Calculated properties

| formula | symmetry | system | theory | remark | net μ_spin per cell [Bohr magnetons] | largest local spin magnetic moment μ_spin [Bohr magnetons] |
|---|---|---|---|---|---|---|
| CaO6V2 | C2/m, #12 | Cr substituting for vanadium, with 25% chromium | DFT (LDA) | - | 1 | 0.874 |
| double perovskite GeLa2MgO6 | - | Ag substituting for Mg, 1 in every 4 substituted | DFT-r2SCAN | - | 1 | 0.447 |
| STeW | P-6m2, #187 | neutral W vacancy (next to 6 S), cell size N_atoms = 24 | DFT-r2SCAN | doubtful: the moment doesn't fit the electron count, so bands are partly filled on this k-mesh | 1.388 | 0.114 |
| Al2GaP2Sb | I-4m2, #119 | Zn substituting for Al, 1 in every 10 substituted | rVV10 | doubtful | 0.249 | 0.027 |